First-principles data

The (010) surface of monoclinic SrSiN2 in P21/c (10.9 Å film) was studied in HSE06@PBE, where its electron affinity equals 1.26 eV.

The (11-20) surface of HgZnSe2 in P3m1 (6.3 Å film) was studied in PBE+D3(BJ), where its ionization energy equals 5.74 eV.

Within GGA-PBEsol, defect stannite Ga2ZnS4 is found to have a calculated band gap of 1.93 eV.

Within HSE03, a neutral F monovacancy (site 4 of 4) in a sheet of Sn2PbBaF8 (24-atom cell) is found to have a calculated widest gap near the Fermi level of 2.808 eV, a calculated gap between filled and empty levels of 1.770 eV, a net spin moment of the cell of 1 μB and a largest spin moment on one atom of 0.478 μB.

A sheet of trigonal ordered GaTe0.5Se0.5 in P-3m1 (3 layers) was studied in r2SCAN+D3(BJ), where its cleavage energy equals 0.26 J/m2.

A sheet of FeS in P4/nmm (2 layers) was studied in DFT-LDA (remark: doubtful), where its density of states within about 0.2 eV of the Fermi level equals 0.531 states/eV per atom.

Within DFT-LDA, the (11-20) surface of WC-type NbN in P-6m2 (11.7 Å film) is found to have a density of states within about 0.2 eV of the Fermi level of 0.418 states/eV per atom.

The (100) surface of tetragonal AlNaGe in P4/nmm (8.4 Å film) was studied in GGA-PBEsol (remark: doubtful: it includes the strain energy of another functional's geometry), where its surface energy equals 0.63 J/m2.

Within GGA-PBEsol, the (11-20) surface of rhombohedral ordered Cd0.2Hg0.2Zn0.6S in R3m (7.8 Å film) is found to have a mean distance to the nearest neighbour of 2.335 Å, a distance between the film's outermost nuclei of 6.861 Å and a shortest distance between two atoms of 2.249 Å.

A sheet of monoclinic SnNbS2Se2 in Cm (1 layer) was studied in PBE+D3(BJ), where its density of states within about 0.2 eV of the Fermi level equals 0.437 states/eV per atom.

Within BLYP, the (110) surface of tetragonal NiPtMnFe3 in P4mm (3.6 Å film) is found to have a work function of 4.08 eV.

Within PBE+D3(BJ), a neutral S monovacancy (site 1 of 2) in monoclinic ordered GaTe0.375Se0.375S0.25 in Pm (32-atom cell, from the pure elements) is found to have a formation energy of 3.15 eV.

Within r2SCAN+rVV10, a sheet of VOCl in Pmmn (1 layer) is found to have a largest spin moment on one atom of 1.871 μB.

The (11-20) surface of AgGaNBr in R3m (10.0 Å film) was studied in DFT-LDA, where its calculated band gap equals 0.66 eV.

A neutral native La interstitial in AuCu3-type Sn3La (32-atom cell) was studied in DFT-LDA, where its density of states within about 0.4 eV of the Fermi level equals 0.533 states/eV per atom.

The (001) surface of B1 SiC (12.2 Å film) was studied in r²SCAN, where its density of states within about 0.2 eV of the Fermi level equals 0.212 states/eV per atom.

Within GGA-PBEsol, the (10-10) surface of GaNbC2 in P63mc (8.9 Å film) is found to have a calculated band gap of 0.15 eV.

Si substituting for As in Li4Zn4As3P in P-43m (1 in 6) was studied in GGA-PBE, where its lattice constant a equals 5.902 Å, its mean distance from the doped site to its 8 nearest neighbours equals 2.517 Å and its change in volume per atom equals -0.675 %.

orthorhombic ordered Ga0.5Al0.5As0.5P0.5 in Pmc21 was studied in r2SCAN+D3(BJ) (remark: doubtful: it includes the strain energy of another functional's geometry), where its energy of mixing from GaAlAs2 and GaAlP2 in the Pmc21 structure equals 3.035 meV/atom.

Within r²SCAN, BaSrNb2O6 in P4/mmm is found to have a lattice constant a of 4.066 Å, a lattice constant c of 8.144 Å, a density of 6.248 g/cm³, a mean distance to the nearest neighbour of 2.193 Å and a mean distance from Sr to its 12 nearest neighbours of 2.851 Å.

Within revPBE, the (0001) surface of hcp Cu (6.4 Å film) (remark: doubtful: it includes the strain energy of another functional's geometry) is found to have a surface energy of 1.06 J/m2. As measured, Cu (Fm-3m) has a mean surface energy of 1.65 J/m² (solid-vapour).

Within GGA-PBE, a neutral Cd monovacancy (site 2 of 2) in orthorhombic ZnCd2S3 in Cmc21 (24-atom cell) is found to have a mean outward shift of the defect site's first shell of neighbours of -0.060 Å and a largest shift of a host atom of 0.132 Å.

The (010) surface of monoclinic SnPdCu2 in P21/m (8.8 Å film) was studied in r²SCAN, where its work function equals 4.66 eV.

monoclinic ordered TiTa0.5Nb0.5VN3 in C2 was studied in rVV10, where its density of states within about 0.4 eV of the Fermi level equals 0.566 states/eV per atom.

Within PBE+D2, a sheet of VAsBr in P3m1 (2 layers) (remark: doubtful) is found to have a work function of 3.83 eV.

Within GGA-PBEsol, the (311) surface of Rh in Fm-3m (11.4 Å film) is found to have a mean distance to the nearest neighbour of 2.612 Å, a distance between the film's outermost nuclei of 9.974 Å and a shortest distance between two atoms of 2.587 Å.

Within GGA-PBE, the (11-20) surface of rhombohedral ordered CdS0.8Se0.2 in R3m (4.2 Å film) is found to have an ionization energy of 5.96 eV.

Within PW91, the (11-20) surface of rhombohedral AlBAs2 in R3m (16.4 Å film) is found to have an electron affinity of 4.29 eV.

Within PET-OMAD-S (machine-learned potential), a sheet of In4Al3GaSe4Te4 is found to have a formation energy of -0.38 eV/atom.

Neutral antisite Ge on the Zn sublattice in a sheet of ZnGeCl6 (32-atom cell) was studied in HSE03 (remark: doubtful), where its calculated widest gap near the Fermi level equals 2.402 eV.

tetragonal AlInCuMn in P4mm was studied in GGA-PBE, where its net magnetic moment equals 0.65 μB/atom.

Within GGA-PBE, the (010) surface of orthorhombic BiZn in Pbca (12.2 Å film) is found to have a surface energy of 0.20 J/m2.